A (11-20) slab of K₄CdBi₂ in R-3m (15.2 Å slab) was studied in PBEsol, where its valence band maximum below the vacuum level equals 3.1 eV.